Simulation summary

Task: estimate the SevenNet-l3i5+D3(BJ) (machine-learned potential) result for Na2AlGaS4 in I-42m.
Answer: energy of formation -1.19 eV/atom

Q: What does DFT-PBEsol give for Sr2TeH2 in I4/mmm?
A: The energy of formation is -1.06 eV/atom.

Q: What does DFT (LDA) give for IrCsS₂ in P3̄m1?
A: The energy of formation is -0.93 eV/atom.

Q: What does MS-PBEl give for ordered Hf₁.₅Zr₀.₅MoN₃ in P6̄m2?
A: The energy of formation is -1.02 eV/atom.

Q: What does SevenNet-0 (machine-learned potential) give for CsNO3 in R32?
A: The energy of formation is -1.06 eV/atom.
Measurements on CsNO3 (P31) find a formation enthalpy of -506 kJ/mol (298 K).

Q: What does MACE-MPA-0 (machine-learned potential) give for Pd₅SiAs in P4/mmm?
A: The energy of formation is -0.40 eV/atom.

Task: estimate the SCAN result for AgScTe₂ in P4̄2₁m (remark: doubtful: it includes the strain energy of another functional's geometry).
Answer: energy of formation -0.88 eV/atom

Q: What does DFT (r2SCAN) give for NaSbS in P2₁/m?
A: The energy of formation is -0.74 eV/atom.